First-principles data

compound	system	method	remark	result
clean GaSb (110)	reaction Si2H6(g) → SiH3* + SiH3* (dissociative adsorption; SiH3 goes to the Sb atom and SiH3 to the Ga atom) at two bonded surface atoms (bare Ga and bare Sb), in-plane supercell area 1.58 nm²	r²SCAN+rVV10	-	difference in zero-point energy between the transition state and the adsorbed state -0.05 eV; difference in zero-point energy between the transition state and the separated reactants -0.03 eV; ΔZPE_ads before reaction 0.02 eV; zero-point energy correction to the reaction energy from the separated reactants to the product 0.01 eV
β-Si3N4(0001) terminated with 6.0 NH2 and 6.0 NH groups per nm²	reaction N-H* + Pt(MeCp)Me3 → N-Pt(MeCp)Me2* + CH4 (first ligand exchange), A_cell = 1.50 nm²	r²SCAN+rVV10	-	ZPE(TS) − ZPE(adsorbed reactants) -0.14 eV; zero-point vibrational energy (ZPVE) correction to the transition state energy with respect to the isolated reactants -0.13 eV; ZPE correction to E_ads (before reaction) 0.01 eV; reaction zero-point energy change ΔZPE (infinitely separated reactants to infinitely separated products) -0.07 eV
Si(110), with one H on each top Si atom	etch step (*Si)(*SiH)Si(OH)2 + H2O(g) → (*SiH)Si(OH)3 + *SiH (H2O breaking the Si-Si back bond; once the site has reacted with 1 H2O), 1.25 nm² cell	r²SCAN+rVV10	-	change in zero-point energy from the adsorbed reactant to the transition state -0.03 eV; zero-point correction to the barrier measured from the separated reactants 0.07 eV; ZPE correction to E_ads (before reaction) 0.1 eV; ZPE correction to the reaction energy (separated reactants → product) -0.02 eV
OH-terminated α-cristobalite SiO2(101) with 4.9 OH nm⁻² as single silanols	reaction O-InMe2* + H → O-InMe* + CH4 (ligand's removal by a hydrogen atom; following O-H* + InMe3 → O-InMe2* + CH4; the grafted In is bonded to one O and one OH of the surface), A_cell = 1.63 nm²	r²SCAN+rVV10	an electron probably moves, or a bond changes, on adsorption; the surface has already gained unpaired spins	ZPE(TS) − ZPE(adsorbed reactants) -0.01 eV; ZPE correction to E_ads (before reaction) 0.08 eV